| Compound | Symmetry | Theory | Result |
|---|---|---|---|
| Li8NbO6 | P-1 | r2SCAN meta-GGA | elongation of the Wulff polyhedron 1.18; equilibrium morphology flatness 1.6; relative area of the most exposed facet family in the Wulff construction 42 %; average surface energy γ_avg of the Wulff particle 0.70 J/m^2 |
| Hf3Pb2C2 | R-3m | r2SCAN meta-GGA | elongation of the Wulff polyhedron 1; relative area of the most exposed facet family in the Wulff construction 75 % |
| pyrochlore yttrium dititanate | Fd-3m | r2SCAN meta-GGA | elongation of the Wulff polyhedron 1; equilibrium morphology flatness 1; average surface energy γ_avg of the Wulff particle 1.31 J/m^2; ΔE_f (5 nm particle) -3.524 eV/atom; sphericity of the Wulff shape 0.94 |
| MgCdSn2As4 | I-4 | r2SCAN+rVV10 | elongation of the Wulff polyhedron 1.03; equilibrium morphology flatness 1; relative area of the most exposed facet family in the Wulff construction 34 %; average surface energy γ_avg of the Wulff particle 0.76 J/m^2; ΔE_f (5 nm particle) -0.127 eV/atom; sphericity of the Wulff shape 0.96 |
| La5Ni2Si3 | Pm | r2SCAN meta-GGA | elongation of the Wulff polyhedron 1.34; equilibrium morphology flatness 1.08; relative area of the most exposed facet family in the Wulff construction 19 %; average surface energy γ_avg of the Wulff particle 0.88 J/m^2; ΔE_f (5 nm particle) -0.481 eV/atom; sphericity of the Wulff shape 0.92 |
| potassium lanthanum fluoride | I41/amd | r2SCAN meta-GGA | elongation of the Wulff polyhedron 1; equilibrium morphology flatness 1; relative area of the most exposed facet family in the Wulff construction 91 %; average surface energy γ_avg of the Wulff particle 0.37 J/m^2; ΔE_f (5 nm particle) -3.950 eV/atom; sphericity of the Wulff shape 0.87 |
| Na2Mg5Al18O32F2 | R3m | r2SCAN meta-GGA | elongation of the Wulff polyhedron 1; relative area of the most exposed facet family in the Wulff construction 69 % |
| SrPd5Sn3 | Cmcm | r2SCAN+rVV10 | elongation of the Wulff polyhedron 1.07; equilibrium morphology flatness 1.06; relative area of the most exposed facet family in the Wulff construction 18 %; average surface energy γ_avg of the Wulff particle 1.20 J/m^2; ΔE_f (5 nm particle) -0.416 eV/atom; sphericity of the Wulff shape 0.96 |
| BaSrSc6Ti2Os6Sb2 | Pmm2 | r2SCAN meta-GGA | elongation of the Wulff polyhedron 1.01; equilibrium morphology flatness 5.74; relative area of the most exposed facet family in the Wulff construction 75 %; average surface energy γ_avg of the Wulff particle 0.61 J/m^2; ΔE_f (5 nm particle) -0.548 eV/atom; sphericity of the Wulff shape 0.58 |
| Sr2Sb | I4/mmm | r2SCAN+rVV10 | elongation of the Wulff polyhedron 1.09; equilibrium morphology flatness 1; relative area of the most exposed facet family in the Wulff construction 28 %; average surface energy γ_avg of the Wulff particle 0.59 J/m^2; ΔE_f (5 nm particle) -0.882 eV/atom; sphericity of the Wulff shape 0.93 |
| InSbSe2 | R-3m | r2SCAN+rVV10 | elongation of the Wulff polyhedron 1; equilibrium morphology flatness 1.11; average surface energy γ_avg of the Wulff particle 0.34 J/m^2; ΔE_f (5 nm particle) -0.252 eV/atom; sphericity of the Wulff shape 0.96 |
| Hf5N2 | C2/c | r2SCAN meta-GGA | elongation of the Wulff polyhedron 1.1; equilibrium morphology flatness 1.02; relative area of the most exposed facet family in the Wulff construction 27 %; average surface energy γ_avg of the Wulff particle 2.13 J/m^2; ΔE_f (5 nm particle) -0.880 eV/atom; sphericity of the Wulff shape 0.94 |
| Ta3S2 | Aem2 | r2SCAN meta-GGA | elongation of the Wulff polyhedron 1.89; equilibrium morphology flatness 3.88; relative area of the most exposed facet family in the Wulff construction 71 %; average surface energy γ_avg of the Wulff particle 0.47 J/m^2; ΔE_f (5 nm particle) -0.768 eV/atom; sphericity of the Wulff shape 0.58 |
| Sc5O2 | C2/c | r2SCAN meta-GGA | elongation of the Wulff polyhedron 1.17; equilibrium morphology flatness 1; relative area of the most exposed facet family in the Wulff construction 29 %; average surface energy γ_avg of the Wulff particle 1.22 J/m^2; ΔE_f (5 nm particle) -1.626 eV/atom; sphericity of the Wulff shape 0.93 |
| Ba4Te3 | R-3m | r2SCAN+rVV10 | elongation of the Wulff polyhedron 1; equilibrium morphology flatness 1.13; average surface energy γ_avg of the Wulff particle 0.37 J/m^2; ΔE_f (5 nm particle) -1.601 eV/atom |
| Ti6C5Sb | R3m | r2SCAN meta-GGA | elongation of the Wulff polyhedron 1; equilibrium morphology flatness 2.19; relative area of the most exposed facet family in the Wulff construction 53 %; average surface energy γ_avg of the Wulff particle 1.16 J/m^2; ΔE_f (5 nm particle) -0.768 eV/atom; sphericity of the Wulff shape 0.76 |